Calculated properties

Formula	Symmetry	Theory	Result
Ti3CoB8	P6/mmm	PBE	a-axis lattice constant 3.041 Å; unit-cell edge length c 12.33 Å
La2NiLiSb4	P-4m2	PET-OMat-S (machine-learned potential)	enthalpy of formation -0.83 eV/atom